1. clean Ru(0001), ordered monolayer of the carboxylic acid C7H6O2 (R-COOH → RCOO* + ½ H2, R = phenyl), 3.97 × 10¹⁴ molecules/cm², 2 per cell: optB88-vdW on rev-vdW-DF2 geometries (remark: this kind of calculation missed its lab check; such changes were mostly too negative; noisy by about 0.05 eV) change in work function on coating -1.62 eV
2. α-quartz SiO2(0001) with a surface concentration of geminal silanols of 9.7 × 10¹⁴ cm⁻², ordered monolayer of the aminosilane C16H21NSi (O-H* + R-SiMe2(NMe2) → O-SiMe2R* + HNMe2, R = biphenyl-4-yl), 1.95 × 10¹⁴ molecules/cm², 2 per cell: BEEF-vdW on rev-vdW-DF2 geometries (remark: this kind of calculation missed its lab check; such changes were mostly too negative) change in work function on coating (the step in the vacuum level, with no band bending) -0.78 eV